At the PBEsol level, Rh7Zn5B3 (Pmma) shows a plasma energy of 3.8 eV, a root mean square Fermi speed of 0.47 ×10⁶ m/s, a coupling weighted logarithmic mean phonon energy of 18 meV, a coupling weighted root mean square phonon energy of 28 meV, a lambda times mean square phonon energy of 160 meV² and a phonon energy below which half of lambda lies of 17 meV.
At the r²SCAN level, NiCuZn2 (#123) shows a plasma energy (a) of 6.6 eV and a plasma energy (c) of 8.7 eV.
At the PBEsol level, MnCoGe (#156) shows a plasma energy (carriers by spin, each) of 2.1 eV, a states at Fermi level (carriers by spin, each) of 0.38 per eV per atom, an electron phonon coupling lambda (carriers by spin, each) of 0.47 and a transport electron phonon coupling (carriers by spin, each) of 0.40.
At the r²SCAN level, Zr9O2N4 (#165) shows a plasma energy (a) of 2.5 eV and a plasma energy (c) of 3.1 eV.
At the PBEsol level, CuCr2Te4 (#227) shows a plasma energy (carriers by spin, majority) of 1.4 eV, a states at Fermi level (carriers by spin, majority) of 0.37 per eV per atom, an electron phonon coupling lambda (carriers by spin, majority) of 0.64, a transport electron phonon coupling (carriers by spin, majority) of 0.66, a plasma energy (carriers by spin, minority) of 1.5 eV and a states at Fermi level (carriers by spin, minority) of 0.084 per eV per atom.
At the r²SCAN level, YCd3 (#63) shows a plasma energy of 4.7 eV, a root mean square Fermi speed of 0.67 ×10⁶ m/s, a coupling weighted logarithmic mean phonon energy of 9.7 meV, a coupling weighted root mean square phonon energy of 12 meV, a lambda times mean square phonon energy of 48 meV² and a phonon energy below which half of lambda lies of 9.5 meV.
According to r²SCAN, MgIn3 (Pm-3m) has a plasma energy of 8.7 eV, a root mean square Fermi speed of 1.49 ×10⁶ m/s, a coupling weighted logarithmic mean phonon energy of 7.6 meV, a coupling weighted root mean square phonon energy of 10 meV, a lambda times mean square phonon energy of 61 meV² and a phonon energy below which half of lambda lies of 7.6 meV.
According to r²SCAN, Ba3Ga4Si2 (C2/m) has a plasma energy of 2.4 eV, a root mean square Fermi speed of 0.37 ×10⁶ m/s, a states of both spins at Fermi level of 0.46 per eV per atom, an electron phonon coupling lambda of 0.67, a transport electron phonon coupling of 0.71 and a phonon energy below which half of the transport coupling lies of 9.2 meV.
According to r²SCAN, ErNi4Cd (F-43m) has a plasma energy of 3.7 eV, a root mean square Fermi speed of 0.35 ×10⁶ m/s, a states of both spins at Fermi level of 0.62 per eV per atom, an electron phonon coupling lambda of 0.14, a transport electron phonon coupling of 0.15 and a phonon energy below which half of the transport coupling lies of 18 meV.
According to PBEsol+SOC, L12 hafnium trialuminide (#221) has a plasma energy of 7.1 eV, a root mean square Fermi speed of 0.88 ×10⁶ m/s, a states of both spins at Fermi level of 0.42 per eV per atom, an electron phonon coupling lambda of 0.36, a transport electron phonon coupling of 0.38 and a phonon energy below which half of the transport coupling lies of 23 meV.
According to r²SCAN, SrPdZn (#62) has a plasma energy of 4.3 eV, a root mean square Fermi speed of 0.65 ×10⁶ m/s, a coupling weighted logarithmic mean phonon energy of 11 meV, a coupling weighted root mean square phonon energy of 12 meV, a lambda times mean square phonon energy of 40 meV² and a phonon energy below which half of lambda lies of 11 meV.
At the PBEsol level, Sc5Ge4 (#62) shows a plasma energy (a) of 1.8 eV, a plasma energy (b) of 1.2 eV and a plasma energy (c) of 2.1 eV.